Calculated properties

Q: What does MS2 give for cubic Ag3PSe4 (space group P-43m)?
A: The volume is 25 Å³ per atom.